DFT results

Task: estimate the HSE06 result for CdB2O4 (I4/m) (-3.6% uniaxial strain along [001], other dimensions held).
Answer: average nearest-neighbour interatomic distance 1.572 Å, shortest B–X distance (X in the first shell) 1.463 Å and maximum distance from B to its first-shell neighbors 1.463 Å

Task: estimate the r2SCAN result for rock-salt NbC (Fm-3m) (+1.12% shear strain between [110] and [001]).
Answer: average nearest-neighbour interatomic distance 2.241 Å, shortest C–X distance (X in the first shell) 2.241 Å and maximum distance from C to its first-shell neighbors 2.241 Å

Q: What does r2SCAN give for SnCd2STe2 (Imm2) (on the lattice of SnGe2STe2)?
A: The average nearest-neighbour interatomic distance is 2.903 Å and the average of the 6 shortest interatomic distances from the Cd site is 3.008 Å.

Q: What does HSE06 give for LaTaN2O (Fmmm) (+1.5% biaxial strain in the (001) plane, other dimensions held)?
A: The average nearest-neighbour interatomic distance is 2.159 Å, the shortest Ta–X distance (X in the first shell) is 2.056 Å and the maximum distance from Ta to its first-shell neighbors is 2.083 Å.

Q: What does r²SCAN+D3(BJ) give for trigonal ZrS2O6 (P-3m1, #164) (at the lattice parameters of ZrSe2O6)?
A: The average nearest-neighbour interatomic distance is 1.601 Å and the average of the 3 shortest interatomic distances from the S site is 1.538 Å.

Q: What does HSE06 give for triclinic Li4SnSiS6 (P1, #1) (under uniaxial strain of +4.5% in the [100] direction, other dimensions fixed)?
A: The average nearest-neighbour interatomic distance is 2.279 Å, the shortest S–X distance (X in the first shell) is 2.081 Å and the maximum distance from S to its first-shell neighbors is 2.685 Å.

Task: estimate the HSE06+D3 result for rhombohedral YClAt2 (R3m, #160) (at the lattice parameters of LaClAt2).
Answer: average nearest-neighbour interatomic distance 3.151 Å and average of the 3 shortest interatomic distances from the Y site 2.809 Å

Task: estimate the r²SCAN+D3(BJ) result for triclinic Sc2Si4O11 (P-1, #2) (under uniaxial strain of +1.6% in the [100] direction, other dimensions fixed).
Answer: average nearest-neighbour interatomic distance 1.670 Å, shortest Sc–X distance (X in the first shell) 1.820 Å and maximum distance from Sc to its first-shell neighbors 2.090 Å